DFT results

1. gaseous Zn(OAc)⁺, singlet, cation of: (acetato)zinc: ωB97X-D3(BJ) energy of zero-point vibrations 1.404 eV, lowest harmonic vibrational frequency 30 cm⁻¹, maximum harmonic wavenumber ν̃_max 3215 cm⁻¹
2. ruthenium (10-11) substrate carrying an adsorbed layer of atomic oxygen, simulation cell of 0.93 nm² in the surface plane: RPBE//rev-vdW-DF2 (remark: the surface itself rearranges; a forced packing, past saturation) mean energy of formation per adsorbate from O₂(g) at 16.2 per nm² -1.48 eV
3. 2-butyne adsorbed on hydroxylated α-Al2O3(0001), with 15.3 bridging OH per nm², intact molecule, surface coverage 0.73 nm^-2: rev-vdW-DF2//r2SCAN+rVV10 (remark: not checked against measurements) ΔE_ads (negative means binding) -0.49 eV
4. the reaction Ta(CH3O)(NH)* → Ta(CH3OH)N* on N-terminated ε-TaN(10-11): harmonic transition-state theory on RPBE//rev-vdW-DF2 base-10 logarithm of the forward reaction rate constant in s⁻¹ at 200 °C -10.7, base-10 logarithm of the forward reaction rate constant in s⁻¹ at 300 °C -6.7, base-10 logarithm of the forward reaction rate constant in s⁻¹ at 400 °C -3.8, decadic logarithm of the backward rate coefficient in s⁻¹ at 300 °C 7.2
5. aluminum- and gallium-doped Pca2_1 ZrO₂ with the two dopants on 6.25% and 6.25% of the cation sites respectively and 3.12% of the O sites vacant for charge compensation, cell and ions relaxed to zero stress, single Zr₂₈Al₂Ga₂O₆₂ SQS cell, single-domain state, 1 along the long axis, 3 along P measured from the fluorite phase: DFT-r2SCAN (remark: not checked against measurements; the polar phase is strongly distorted) piezoelectric modulus e33 -1.12 C m⁻², piezoelectric modulus e31 -0.99 C m⁻², piezoelectric modulus e32 -1.39 C m⁻², piezoelectric modulus e15 -0.15 C m⁻², piezoelectric modulus e24 0.74 C m⁻²
6. monoclinic HfO2 (space group P21/c), interstitial Co, charge +1, spin 1, about Ci symmetry, nucleus: Co with 4 O at 2.00 to 2.04 Å and 2 Hf at 2.48 Å, part of the defect and with the most spin: DD-PBE0 on HSE06 geometries (remark: not checked against measurements) ⁵⁹Co NQCC 156 MHz
7. gaseous GeMe(OMe)3, name: trimethoxy(methyl)germane: ωB97M-V//ωB97X-D3(BJ) E(cation//cation) − E(cation//neutral) -0.69 eV
8. amorphous InGaZnO_x (In/Ga/Zn molar ratio 2/1/1), O atom (bonded to 1 In, 2 Ga and 1 Zn; 2.75 Å from the defect) at an O vacancy (charge 0; the missing O was bonded to 2 In and 1 Ga; nearest metals Ga at 1.6 Å, In at 1.9 Å, In at 2.6 Å, Zn at 2.7 Å and Zn at 2.9 Å): DFT-r2SCAN (remark: such values missed their lab check; a learned potential made the glass) ¹⁷O C_Q -3.12 MHz, EFG asymmetry parameter η 0.38
9. a-SiO₂ with OH coverage of 4.1 nm⁻², C atom (in C8H18MoN2; bonded to N and 3 C; C-N 1.45 Å, C-C 1.53 Å) of the adsorbed product of the step O-H* + O-Mo(NtBu)2(NMe2)* → (O)2Mo(NtBu)2* + HNMe2 (earlier: Mo(NtBu)2(NMe2)2 binds at O-H and loses NMe2 as HNMe2), coverage = 0.69/nm2: r2SCAN ΔSCF on r2SCAN+rVV10 geometries (remark: its lab check passed, but had no case like this; one small patch, and a learned potential made the glass; the surface is metastable, as it has a lower form; the product may have lower forms) C 1s core-level binding energy (CLBE, from the surface's pre-adsorption vacuum level, aligned to one measured peak) 291.19 eV
10. the reaction 2 Ir(CH2CHCH2)(CO)3(g) + 11 AlH3(N(CH3)3)(g) → Ir2Al9(s) + 2 AlH2(CH2CHCH2)(g) + 11 N(CH3)3(g) + 6 CO(g) + 29/2 H2(g): ωB97M(2) with measured sublimation enthalpies and rev-vdW-DF2's formation energy of the solid (remark: the same calculation in ωB97M-V missed its lab check) reaction enthalpy ΔH at T = 298 K 1.42 eV
11. gaseous VO⁺, triplet, cation of: vanadium monoxide: PBE0-D3(BJ)//ωB97X-D3(BJ) (remark: the singlet is spin-contaminated, so the true gap is probably about twice this) singlet–triplet electronic energy gap (E_S − E_T) 0.37 eV
12. NaCl-type GaN with beryllium substituting for 4.17% of the cations and oxygen for 4.17% of the anions, fully relaxed, single Ga₄₆Be₂N₄₆O₂ SQS: r2SCAN+rVV10 average effective coordination number of Ga 5.9, average bond distance of Ga to its bonded neighbors 2.099 Å, average effective coordination number of Be 3.0, average bond distance of Be to its bonded neighbors 1.719 Å, average effective coordination number of N 5.7, average bond distance of N to its bonded neighbors 2.079 Å
13. diamond-cubic Ge (space group Fd-3m), substitutional yttrium (Y(Ge)), ground-state configuration in each charge state: DD-r2SCAN E(+1/−1) - E_VBM 0.05 eV, linear pressure coefficient of ε(+1/-1) − E_VBM -9 meV/GPa, pressure coefficient of E_C − ε(+1/-1) 58 meV/GPa
14. low-density amorphous InGaZnO₄ (5.24 g/cm³), O atom (bonded to 2 In and 2 Zn at 2.09 to 2.28 Å), melt-quench model no. 7, without defects: r2SCAN with semicore states (remark: such values missed their lab check; a learned potential made the glass) ¹⁷O C_Q -2.29 MHz
15. an isolated pair of neutral Ni and Ta atoms, lowest electronic state found, head-on collision, by centre-of-mass energy: scalar-relativistic ωB97M-V (remark: not checked against measurements) closest-approach distance at 300 eV 0.848 Å, closest-approach distance at 1000 eV 0.643 Å, closest-approach distance at 3000 eV 0.4691 Å
16. gas-phase reaction Mg(NEtMe)2 + NH3 → Mg(NH2)(NEtMe) + HNEtMe: CCSD(T)//PBE0-D3(BJ) (remark: not checked against measurements; the saddle lies below the separated products; the reactants first form a complex; the barrier from the reactants' complex may be much higher) one-step barrier height in enthalpy at 298 K with respect to the free reactants -53.2 kJ mol⁻¹
17. amorphous InGaO_x (In/Ga = 1/1), O atom (bonded to 2 In; 3.81 Å from the defect) at an O vacancy (charge 0; the missing O was bonded to 3 In; nearest metals In at 1.8 Å, In at 2.0 Å, In at 2.0 Å, Ga at 3.2 Å and In at 3.6 Å): LAK on r2SCAN geometries (remark: such values missed their lab check; a learned potential made the glass) ¹⁷O C_Q 5.29 MHz
18. HfO₂:Ce (6.25 cat%) in the monoclinic P21/c phase, +3% biaxial strain relative to the polar phase's (111) plane, lowest-energy orientation for this phase, one Hf₃₀Ce₂O₆₄ SQS cell: DFT (LDA) (remark: not checked against measurements) smallest pseudocubic lattice constant 4.941 Å, length of the middle pseudocubic axis 5.093 Å, longest pseudocubic lattice parameter 5.307 Å
19. amorphous InGaZnO_x (In/Ga/Zn molar ratio 1/1/4), 14 non-hydroxyl O atoms (those within 4 Å of the defect) at interstitial H (charge -1; as a hydroxyl; nearest metals Zn at 2.3 Å, In at 2.6 Å, Ga at 2.7 Å, In at 2.8 Å and Ga at 2.8 Å): DFT-r2SCAN (remark: not checked against measurements; a learned potential made the glass; it may ionize in a larger cell; metals trap two of the electrons, and in HSE06 such forms are almost never as stable as charge +1; without the cell's charged background, about 0.2 eV higher per unit of positive charge) site-averaged initial-state O 1s CLBE shift relative to the same sites without the defect -0.05 eV
20. the reaction SiN* → N* + Si* on Ni/Si-terminated NiSi(111): harmonic transition-state theory on r2SCAN+rVV10//rev-vdW-DF2 (remark: the same calculation in rev-vdW-DF2 missed its lab check on barriers; a lower minimum than the products' lies just after the saddle) base-10 logarithm of the per-site reverse rate constant in s⁻¹ at 300 °C and unit coverages 2.2
21. H2O2 adsorbed on hydroxylated wurtzite ZnO(10-10), with 3.0 terminal OH, 3.0 bridging OH and 3.0 H2O per nm², coverage 0.75 per nm², intact: r2SCAN+rVV10 total Bader charge summed over the adsorbate atoms, net of nuclear charge -0.05 e, shift in the local vacuum level above the surface upon adsorption 0.29 eV
22. 2×1-reconstructed Si(100) with both atoms of each dimer terminated by one H apiece, reaction Si-H* + SiMe3(NMe2) → Si-SiMe3* + HNMe2 (SiMe3(NMe2) = (dimethylamino)trimethylsilane), lateral cell area: 1.18 nm²: HSE06-D3(BJ)//r2SCAN+rVV10 (remark: r2SCAN+rVV10 missed its lab check on barriers) E_a from the adsorbed state 1.08 eV, saddle-point energy relative to the isolated reactants 0.53 eV
23. anatase TiO2 with 1 Sr for Ti and 1 O vacancy in 12 formula units, lowest arrangement found, stress-free, space group P1, the ideal anatase cell's axes a ≤ b: PBEsol on r2SCAN+rVV10 geometries (remark: not checked against measurements; the anatase cell is partly reconstructed) average BEC of O along a -2.84 e, mean O BEC along b -3.04 e, mean Born effective charge Z*_cc of O -2.67 e
24. single S vacancy in a freestanding 2H-MoS₂ monolayer: DFT-HSE06 (remark: not checked against measurements) charge-neutral formation energy, α-S reference 2.91 eV, formation energy at q = 0 under molybdenum-rich conditions 1.45 eV, formation energy at q = 0 under sulfur-rich conditions 2.91 eV